Computed values

Pd$_2$AgB [#166]
functional: r²SCAN
nearest neighbours (Pd–B): 2.12 Å
nearest neighbours (Pd–Ag): 2.87 Å

ScCuIn [#189]
functional: r²SCAN
nearest neighbours (Cu–In): 2.65 Å
nearest neighbours (Sc–Cu): 2.86 Å

Ca$_2$Ag$_2$Si [#15]
functional: r²SCAN
nearest neighbours (Ag–Si): 2.69 Å
nearest neighbours (Ca–Ag): 3.06 Å

Ni$_3$Zn [#12]
functional: r²SCAN
nearest neighbours (Ni–Ni): 2.44 Å
nearest neighbours (Ni–Zn): 2.49 Å

BiFeO$_3$ [#6]
functional: r2SCAN+U
nearest neighbours (Fe–O): 1.85 Å
nearest neighbours (Bi–O): 2.18 Å

TiPd6Bi [P4/mmm]
functional: r²SCAN
nearest neighbours (Pd–Pd): 2.72 Å
nearest neighbours (Ti–Pd): 2.72 Å
nearest neighbours (Pd–Bi): 2.82 Å

CaEu$_2$Po$_3$ [#164]
functional: r2SCAN+rVV10
nearest neighbours (Ca–Po): 3.26 Å
nearest neighbours (Eu–Po): 3.33 Å

RaRu$_2$Xe$_5$F$_{22}$ [#69]
functional: r²SCAN
nearest neighbours (Ru–F): 1.86 Å
nearest neighbours (Xe–F): 2.01 Å
nearest neighbours (Ra–F): 2.81 Å

CsCeZn$_2$Br$_8$ [#148]
functional: r2SCAN+U
nearest neighbours (Zn–Br): 2.32 Å
nearest neighbours (Ce–Br): 2.93 Å
nearest neighbours (Cs–Br): 3.99 Å

ErMn$_2$ [#194]
functional: r²SCAN
nearest neighbours (Mn–Mn): 2.72 Å
nearest neighbours (Er–Mn): 3.21 Å

Na2Ca3US6 [C2/m]
functional: r²SCAN
nearest neighbours (U–S): 2.71 Å
nearest neighbours (Ca–S): 2.79 Å
nearest neighbours (Na–S): 2.88 Å

C$_{14}$H$_{14}$B$_2$CuN$_2$O$_8$S$_4$ [#2]
functional: r2SCAN+rVV10
nearest neighbours (H–O): 0.97 Å
nearest neighbours (N–H): 1.04 Å
nearest neighbours (H–C): 1.08 Å
nearest neighbours (C–O): 1.23 Å
nearest neighbours (B–O): 1.35 Å
nearest neighbours (C–C): 1.38 Å

Cu2CoCl5 [Cm]
functional: r2SCAN+U+rVV10
nearest neighbours (Cu–Cl): 2.27 Å
nearest neighbours (Co–Cl): 2.31 Å

RbTl(H$_2$PO$_4$)$_2$ [#4]
functional: r²SCAN
nearest neighbours (H–O): 1.02 Å
nearest neighbours (P–O): 1.51 Å
nearest neighbours (Rb–O): 2.83 Å
nearest neighbours (Tl–O): 2.84 Å

Tl$_4$Ho$_3$PuS$_8$ [#166]
functional: r2SCAN+rVV10
nearest neighbours (Ho–S): 2.73 Å
nearest neighbours (Pu–S): 2.78 Å
nearest neighbours (Tl–S): 3.18 Å

CaIn$_4$Ga$_2$ [#125]
functional: r²SCAN
nearest neighbours (Ga–Ga): 2.44 Å
nearest neighbours (In–Ga): 2.79 Å
nearest neighbours (Ca–In): 3.37 Å

La$_4$RuSn [#15]
functional: r²SCAN
nearest neighbours (La–Ru): 2.75 Å
nearest neighbours (La–Sn): 3.30 Å

Ca$_3$AgAu$_3$ [#44]
functional: r²SCAN
nearest neighbours (Ag–Au): 2.69 Å
nearest neighbours (Au–Au): 2.82 Å
nearest neighbours (Ca–Au): 3.03 Å

MgNi$_2$Ga$_2$ [#164]
functional: r²SCAN
nearest neighbours (Ni–Ga): 2.38 Å
nearest neighbours (Mg–Ni): 2.51 Å

ZrRuIrGa [#216]
functional: r²SCAN
nearest neighbours (Ru–Ga): 2.72 Å
nearest neighbours (Zr–Ir): 2.72 Å
nearest neighbours (Zr–Ru): 2.72 Å

CoPt$_5$Bi [#123]
functional: r²SCAN
nearest neighbours (Co–Pt): 2.73 Å
nearest neighbours (Pt–Pt): 2.73 Å
nearest neighbours (Pt–Bi): 2.85 Å

LaYCu$_2$GeSi [#156]
functional: r²SCAN
nearest neighbours (Cu–Ge): 2.43 Å
nearest neighbours (Cu–Si): 2.43 Å
nearest neighbours (Y–Cu): 3.03 Å
nearest neighbours (La–Si): 3.20 Å

CsBiSnS$_3$ [#11]
functional: r2SCAN+rVV10
nearest neighbours (Sn–S): 2.52 Å
nearest neighbours (Bi–S): 2.74 Å
nearest neighbours (Cs–S): 3.50 Å

Mo$_2$NCl$_8$ [#13]
functional: r2SCAN+U+rVV10
nearest neighbours (Mo–N): 1.67 Å
nearest neighbours (Mo–Cl): 2.25 Å

C$_{10}$H$_4$O$_2$S$_2$ [#14]
functional: r2SCAN+rVV10
nearest neighbours (C–H): 1.08 Å
nearest neighbours (C–O): 1.23 Å
nearest neighbours (C–C): 1.37 Å
nearest neighbours (C–S): 1.71 Å

ZrTe$_3$ [#63]
functional: r2SCAN+rVV10
nearest neighbours (Te–Te): 2.82 Å
nearest neighbours (Zr–Te): 2.96 Å

SrCuCmSe$_3$ [#63]
functional: r2SCAN+rVV10
nearest neighbours (Cu–Se): 2.45 Å
nearest neighbours (Cm–Se): 2.88 Å
nearest neighbours (Sr–Se): 3.10 Å

La$_2$MgZn$_4$Ga$_3$ [#115]
functional: r²SCAN
nearest neighbours (Zn–Ga): 2.47 Å
nearest neighbours (Mg–Zn): 2.64 Å
nearest neighbours (La–Ga): 3.27 Å

Y$_8$PtGa$_2$ [#12]
functional: r²SCAN
nearest neighbours (Y–Pt): 2.94 Å
nearest neighbours (Y–Ga): 2.98 Å

Sr$_2$Sn(OH)$_8$ [#14]
functional: r2SCAN+rVV10
nearest neighbours (O–H): 0.97 Å
nearest neighbours (Sn–O): 2.04 Å
nearest neighbours (Sr–O): 2.58 Å

K$_3$Li$_2$HgF$_9$ [#164]
functional: r²SCAN
nearest neighbours (Li–F): 1.86 Å
nearest neighbours (Hg–F): 2.08 Å
nearest neighbours (K–F): 2.69 Å

V4GeAsN2 [P-6m2]
functional: r²SCAN
nearest neighbours (V–N): 2.03 Å
nearest neighbours (V–As): 2.56 Å
nearest neighbours (V–Ge): 2.67 Å